Simulation summary

DFT-LDA gives Ca-doped tetragonal (P42/nmc) ZrO₂ with Ca on 9.38% of cation sites and compensating vacancies on 4.69% of O sites (relaxed lattice parameters and positions (zero stress), one Zr₂₉Ca₃O₆₁ SQS, no configurational averaging) (remark: not checked against measurements) a shortest pseudocubic lattice parameter of 5.053 Å, an intermediate pseudocubic lattice constant of 5.070 Å and a long-axis lattice parameter of the pseudocubic cell of 5.081 Å. rev-vdW-DF2 gives the reaction NiCp(NO)(g) + 4 SiH2I2(g) → NiSi2(s) + CpH(g) + 2 SiI4(g) + 7/2 H2(g) + NO(g) (remark: this method missed its lab check, putting depositions too far uphill) a ΔE_rxn (electronic) of -0.40 eV, a reaction free energy at 200 °C with each gas at 1 bar of -1.56 eV, a reaction free energy at 300 °C with each gas at 1 bar of -1.78 eV and a reaction free energy at 400 °C with each gas at 1 bar of -2.00 eV. rev-vdW-DF2 gives NH2 adsorbed on Ru(0001) precovered with 1.9 (Cp) per nm² (1.59 nm² cell) (remark: this method missed its lab check on clean surfaces; the clean surface's cell may differ in width) a shift in adsorption energy vs. the clean surface (positive if weaker) of 0.12 eV. ωB97M-V/SMD//B3LYP-D4 with no outer waters predicts that Cu(NH₃)₃⁺ (aq) (trigonal planar, singlet) has a net atomic charge of copper from intrinsic atomic orbitals of 0.70 e, a ⟨q_IAO(NH3)⟩ per ligand of 0.10 e and a maximum hydrogen IAO charge of 0.330 e. harmonic transition-state theory on rev-vdW-DF2 predicts that the elementary step CHNH₂* + * → CNH₂* + H* on W(110) (remark: this method missed its lab check on barriers) has a log10 kf(200 °C) in s⁻¹ of 10.9, a log10 kf(300 °C) in s⁻¹ of 11.3, a log10 kf(400 °C) in s⁻¹ of 11.6 and a log10(k_rev/s⁻¹) at 300 °C, per site at unit coverages of 5.5. transition-state theory on r²SCAN+rVV10 predicts that the reaction Si-O + HF → Si-F + H-O of one molecule with one Si-O bond in organosilicate glass (SiCOH) with two methyl groups to three Si (modelled as Si27C18O45H54) (at one 1.61 Å bond picked as typical, with the attacked Si bonded to 4 O, and the leaving O to 2 Si at an angle of 145° to the bond) (remark: not checked against measurements; the glass is a bond-switching model; the highest of 2 saddles; no tunnelling or back reaction) has a log10 of the attempt frequency in s⁻¹ at 25 °C, including the zero-point energy factor of 12.4, a log10 of the rate constant in s⁻¹ from the pre-reaction complex at 400 °C of 1.7, a decadic logarithm of the rate in s⁻¹, normalised per bond, with the dissolved molecules in equilibrium with 1 bar of gas at 400 °C of -1.5, a log10 of the attempt frequency in s⁻¹ at 400 °C, including the zero-point energy factor of 11.8, a log10 of the rate constant in s⁻¹ from the pre-reaction complex at 900 °C of 5.8 and a decadic logarithm of the rate in s⁻¹, normalised per bond, with the dissolved molecules in equilibrium with 1 bar of gas at 900 °C of 1.4. r²SCAN-D4//ωB97X-D3(BJ) gives the reactant complex of the gas-phase ligand exchange NbI5 + SiH3N(CH3)2 → Nb(N(CH3)2)I4 + SiH3I (singlet) (remark: not checked against measurements) an enthalpy minus the summed enthalpies of the isolated reactants, all at 298 K of -27.6 kJ mol⁻¹. r²SCAN predicts that Sb substituting for Si at the coincidence interface of C54 TiSi2(001) with Si-terminated 3C-SiC(111) (one solute in every 0.59 nm², 3:7 surface cells coincident, 10.7° twist, SiC lattice strained by 1.6% and 1%, axes ordered from a (shortest) to c (longest)) (remark: not checked against measurements; an idealized interface, with no sites tried inside the SiC; includes a transfer of charge that parted faces wouldn't have) has a ΔE_seg (substitutional site in bulk TiSi₂ → SiC fracture surface, < 0 if bound) of -1.79 eV. RPBE predicts that the Si vacancy on the Si termination of C54-phase TiSi₂(111) (ideal cut, with a the shortest axis and c the longest) (remark: the same calculation in r2SCAN missed its lab check on pure metals' adatoms; another, rearranged cut of this plane is lower; the path runs obliquely to this direction) has a migration energy barrier in the [1̄10] direction of 1.18 eV, an activation energy for diffusion along [1̄10] (formation + migration), stoichiometric crystal at 300 °C of 1.67 eV, an Em (⊥ [1̄10]) of 1.18 eV and a total activation energy of diffusion (E_form + E_mig), direction perpendicular to [1̄10], stoichiometric crystal at 300 °C of 1.67 eV. unimolecular rate theory on ωB97M(2)//PBE0-D3(BJ) gives gaseous Hf(N(CH3)2)4 (10 Pa partial pressure, N₂ buffer gas at 100 Pa) (remark: the same calculation in ωB97M-V missed its lab check on main-group rates) a log10 of the total first-order rate constant for one-step unimolecular decomposition, in s⁻¹, at 100 °C of -11.9, a log10 of the total first-order rate constant for one-step unimolecular decomposition, in s⁻¹, at 200 °C of -6.7, a log10 of the total first-order rate constant for one-step unimolecular decomposition, in s⁻¹, at 300 °C of -3.2, a log10 of the total first-order rate constant for one-step unimolecular decomposition, in s⁻¹, at 400 °C of -0.4 and a temperature at which the total single-step unimolecular decomposition rate constant reaches 0.01 s⁻¹ of 340 °C. RPBE//rev-vdW-DF2 gives the conversion of adsorbed cyclo[C(CH)CCCHCH] into adsorbed CHCCHCHCC on the Si-terminated (011) face of IrSi (axis order b < a < c) (remark: not checked against measurements) a ΔE_rxn (species adsorbed separately) of 1.28 eV. ωB97M-V without VV10//ωB97X-D3(BJ) predicts that gaseous AlH(NHtBu) (name: (tert-butylamido)hydridoaluminium) has a permanent dipole moment of 1.37 D. HSE06-D3(BJ) on r²SCAN+rVV10 geometries gives one H2 molecule on free-standing monolayer h-BN with a single N vacancy (the relaxed defect's two sides differ, and one is called the upper, dissociated and chemisorbed) (remark: one such state, which may not be the lowest) a total magnetization of 1 μB and a theoretical Γ-point energy gap Eg in a supercell with 71 sheet atoms of 2.62 eV. optB88-vdW//r²SCAN+rVV10 predicts that an inhibitor layer of diethyl sulfide (bound by Et2S → C4H9S* + ½ H2) on Cu (111), bare (cell footprint 1.48 nm²) (remark: r2SCAN+rVV10 missed its lab check on layers' densities and losses; the full layer is unfavourable at 200 °C and 100 Pa) has a ΔE_rxn per added molecule, 2 → 2.7 nm⁻² of -0.05 eV and a ΔE_rxn per added molecule, 2.7 → 3.4 nm⁻² of 0.52 eV. r²SCAN+rVV10 gives lone copper atom on a free-standing one-layer 1H-WSe₂ membrane with one missing Se atom in the top face (remark: this method missed its lab check) a maximum binding energy over all sites, relative to the free atom (positive = bound) of 3.26 eV, a ΔE at the most stable site vs. bulk Cu of 0.88 eV and a ΔE_min (ref. adatom on pristine sheet) of -1.94 eV. CCSD(T)//ωB97X-D3(BJ) gives the ion-pair dissociation channel e⁻ + GeH₂I → GeH₂⁺ + I⁻ + e⁻ (gas phase, cation as loosely bound fragments) (remark: not checked against measurements) a 0 K thermochemical limit for the reaction of 7.70 eV.